DFT results

## CaLi<sub>5</sub> (P6/mmm, no. 191)
DFT-LDA results
DOS within ~0.2 eV of E<sub>F</sub>: 0.604 states/eV per atom
isotropic shear modulus μ (Hill approximation): 9.26 GPa
Hill Young's modulus E<sub>H</sub>: 23.75 GPa
C11: 32.16 GPa
C12: 11.78 GPa
C13: 12.30 GPa

## AgAu<sub>3</sub> (Pmmn, no. 59)
r²SCAN results
DOS within ~0.2 eV of E<sub>F</sub>: 0.313 states/eV per atom

## GeSiTaTi (Pmmm, no. 47), +0.75% biaxial strain in the (001) plane
GGA-PBEsol results
DOS within ~0.2 eV of E<sub>F</sub>: 0.482 states/eV per atom
energy difference ΔE with respect to the unstrained lattice: 1.076 meV atom⁻¹
direction-averaged in-plane stress σ<sub>ip</sub> (positive for tension): 1.473 GPa

## rock salt CV (Fm-3m, no. 225)
r2SCAN+rVV10 results
DOS within ~0.2 eV of E<sub>F</sub>: 0.535 states/eV per atom
average electron speed at the Fermi level: 4.917 10⁵ m/s
directionally averaged bare plasma frequency: 6.339 eV
mean ρ<sub>0</sub> × λ over crystal directions: 6.357 10⁻¹⁶ Ω m²

## LiCo3C (Pm-3m)
GGA-PBEsol results
DOS within ~0.2 eV of E<sub>F</sub>: 1.028 states/eV per atom
spin polarization ratio near the Fermi energy: -81.25 %
maximum atom-resolved spin moment: 0.737 Bohr magnetons

## CGe<sub>3</sub>Si<sub>3</sub>Sn (Pmm2, no. 25)
GFN1-xTB (tight binding) results
DOS within ~0.2 eV of E<sub>F</sub>: 0.115 states/eV per atom
isotropic shear modulus μ (Hill approximation): 38.57 GPa
Hill Young's modulus E<sub>H</sub>: 100.7 GPa
VRH Poisson's ratio: 0.305
Vickers hardness (empirical model): 5.825 GPa
polycrystalline P-wave velocity: 5.541 km/s

## InScAsI (P-6m2), at 2 GPa
r2SCAN+rVV10 results
DOS within ~0.2 eV of E<sub>F</sub>: 0.495 states/eV per atom

## HfSe<sub>2</sub>TaTe<sub>2</sub>, two-dimensional crystal, +1% uniaxial strain along a shortest lattice vector
GGA-PBEsol results
DOS within ~0.2 eV of E<sub>F</sub>: 0.463 states/eV per atom
energy difference ΔE with respect to the unstrained lattice: 0.777 meV atom⁻¹
uniaxial stress as force per unit width (positive for tension): 0.657 N/m

## gamma-HZr
GGA-PBE results
DOS within ~0.2 eV of E<sub>F</sub>: 0.543 states/eV per atom
average electron speed at the Fermi level: 3.532 10⁵ m/s

## AuCu<sub>3</sub>Sn<sub>4</sub> (C2/m, no. 12)
r²SCAN results
DOS within ~0.2 eV of E<sub>F</sub>: 0.317 states/eV per atom

## HfSiC2 (Pmm2)
r²SCAN results
DOS within ~0.2 eV of E<sub>F</sub>: 0.343 states/eV per atom
average electron speed at the Fermi level: 6.227 10⁵ m/s

## diamond cubic Sn, -1.5% biaxial strain in the (001) plane
r²SCAN results
DOS within ~0.2 eV of E<sub>F</sub>: 0.028 states/eV per atom
energy difference ΔE with respect to the unstrained lattice: 3.569 meV atom⁻¹
direction-averaged in-plane stress σ<sub>ip</sub> (positive for tension): -1.097 GPa